Calculated properties

* trigonal Co₃Fe₂Si (P3̄m1, trigonal): PBEsol ΔEf -0.27 eV/atom
* monoclinic Hg₄Cd₂Se₅S (Cm, monoclinic): MACE-MPA-0+D3(BJ) (machine-learned potential) ΔEf -0.33 eV/atom
* monoclinic SnPt₅ (C2/m, monoclinic): AM05 ΔEf -0.22 eV/atom
* tetragonal GaCuV₂ (P4/mmm, tetragonal): PBEsol bulk modulus B0 180 GPa
* triclinic Al₄Te₃SeAt₄ (P1, triclinic): HSE06+D3 lowest Γ-point phonon frequency excluding acoustic modes (imaginary reported as negative) 20.06 1/cm
* trigonal Y₂CaTe₃ (P3̄m1, trigonal): rMS-RPBEl average DOS within approximately ±0.2 eV of the Fermi level 0.362 states/eV per atom
* Y2Fe4Si3Ge (Amm2): HISS+SOC average DOS within approximately ±0.2 eV of the Fermi level 0.413 states/eV per atom
* hexagonal Ti₂NSb (P6₃/mmc, hexagonal): PBEsol calculated bandgap 0.00 eV
* Zr4PbGe (Imma): PET-OMat-S (machine-learned potential) Voigt–Reuss–Hill shear modulus 28.93 GPa, E_Hill 79.43 GPa, Poisson's ratio (Voigt–Reuss–Hill average) 0.373, vL (polycrystal) 4.200 km s⁻¹, aggregate shear-wave velocity VS 1.893 km s⁻¹, ΘD (elastic) 226.5 K
* AuAsTe4 (C2/m), -1.5% uniaxial strain along [100]: PBEsol (remark: without LO-TO splitting) highest phonon wavenumber at q = 0 (without LO–TO splitting) 160 1/cm
* rhombohedral ThSrCl₆ (R3̄, rhombohedral): SevenNet-0 (machine-learned potential) (remark: doubtful: it relaxed to a cell whose proportions differ from the given one's by over 8%) ΔEf -2.37 eV/atom
* BaPbTi3O8 (Cm): HSE06 calculated bandgap 3.64 eV